Compound & Symmetry & Case & Method & Remark & Result \\
\hline
Bi$_2$ZnSr$_6$ & P$\bar{6}$2m & - & PBEsol & - & length of lattice vector a 8.820 Å; c 4.970 Å; mass per unit volume 5.004 g/cc; mean nearest-neighbour distance 3.431 Å; shortest nearest-neighbor distance 3.319 Å \\
SnCaO$_3$ & - & (110)-oriented film, ~12 Å thick, indexed on the ordered crystal's axes & PBEsol & - & E$_{vac}$ − E$_{CBM}$ 4.0 eV \\
Cs2VBr6 & Fm-3m & Pb substituting for V, 1 in 4 & r2SCAN+rVV10 & - & total spin moment m$_s$ of the cell 3 μB; largest local magnetic moment (spin contribution) 1.169 μB \\
NbRh & Pmma & (001) surface, 9.6 Å film & r²SCAN & doubtful & near-Fermi-level density of states (DOS, window half-width ≈ 0.2 eV) 0.910 states/eV per atom \\